{"compound": "gaseous CH2FCN⁺", "system": "doublet, cation of: fluoroacetonitrile", "method": "ωB97X-D3(BJ)", "spin population (Hirshfeld) on the C atom with no C–H bond": 0.16, "Hirshfeld spin on N": 0.55}